SiO2 on Si(111), Si atom (bonded to 4 Si at 2.36 Å; 8.0 Å into the Si from the interface) in a stack by HSE06 ΔSCF (remark: atoms' shifts narrowly missed their lab check; one small model of the interface; the frozen core made Si's shifts 12% too large in test molecules) → core-level Si 2p binding-energy shift (relative to the mean line inside the Si) 0.00 eV